Calculated properties

Within PET-OMat-S (machine-learned potential), Hg₃BeTe₂S₂ (Cmm2) is found to have a maximum phonon frequency at Γ (simulation cell) of 537.2 cm^-1.
V₃TiO₆ (R3) was studied in r²SCAN, where its maximum phonon frequency at Γ (simulation cell) equals 577.0 cm^-1, its max. atomic spin moment ms equals 1.887 μ_B and its formation energy referenced to the R3̄c phases of V₂O₃ and Ti₂O₃ equals -35.00 meV atom⁻¹.
Within PBEsol, BaPbS2 (R-3m) is found to have a maximum phonon frequency at Γ (simulation cell) of 231.8 cm^-1.
Within HSEsol, B₄N₂AsP (Pm) is found to have a maximum phonon frequency at Γ (simulation cell) of 1057 cm^-1.
ZrMoWO8 (P3m1) was studied in rVV10 (remark: doubtful: it relaxed to a cell whose proportions differ from the given one's by over 8%), where its maximum phonon frequency at Γ (simulation cell) equals 992.1 cm^-1 and its formation energy referenced to the P3̄m1 phases of ZrMo₂O₈ and ZrW₂O₈ equals 0.226 meV atom⁻¹.
RbK2ScCl6 (R-3) was studied in LDA, where its maximum phonon frequency at Γ (simulation cell) equals 302.4 cm^-1.
Ni₅Co (P2/m) was studied in PET-OMat-S (machine-learned potential), where its maximum phonon frequency at Γ (simulation cell) equals 297.4 cm^-1.
Within HSE06, KRbCdFCl3 (Imm2) is found to have a maximum phonon frequency at Γ (simulation cell) of 365.7 cm^-1.
Si₆CSn₅ (C2) was studied in r²SCAN, where its maximum phonon frequency at Γ (simulation cell) equals 633.5 cm^-1.
Within r²SCAN, Cd₃S₂Te (I4̄m2) is found to have a maximum phonon frequency at Γ (simulation cell) of 275.4 cm^-1.
Within PET-MAD-S 1.6 (machine-learned potential), Ba2ZrSnO6 (Fm-3m) is found to have a maximum phonon frequency at Γ (simulation cell) of 774.3 cm^-1.
Al₄SeS₃Cl₄ (P3m1) was studied in HSE06+D3, where its maximum phonon frequency at Γ (simulation cell) equals 586.1 cm^-1 and its formation energy referenced to the P3m1 phases of AlSCl and AlSeCl equals 1.920 meV atom⁻¹.
SnGe3O8 (R-3) was studied in LDA, where its maximum phonon frequency at Γ (simulation cell) equals 734.8 cm^-1.
Within PBEsol, Ga₂AlP₂Sb (Imm2) is found to have a maximum phonon frequency at Γ (simulation cell) of 407.1 cm^-1.
Within r²SCAN, scheelite-type WBaO₄ is found to have a maximum phonon frequency at Γ (simulation cell) of 937.7 cm^-1.
ZnCdSe2 (Cmmm) was studied in r²SCAN, where its maximum phonon frequency at Γ (simulation cell) equals 218.6 cm^-1 and its formation energy referenced to the P42/mnm phases of CdSe and ZnSe equals 10.12 meV atom⁻¹.